Crystal, Space group, Case, Method, Net magnetic moment [μB per atom]
Mg2MnI6 (magnesium manganese iodide), "P-31m, No. 162", "two-dimensional (2D) nanosheet, 1 ML", r2SCAN, 0.56